Computed values

Zn2BeSTe2 (P63mc, hexagonal); r²SCAN; me*: 0.20 m₀
CoAgCs2I6 (P-3m1, trigonal); HSE06; me*: 1.20 m₀
hafnon (HfSiO4); LDA (remark: doubtful); me*: 3.05 m₀
SrBa5S4O2 (C2/m, monoclinic); r²SCAN; me*: 0.52 m₀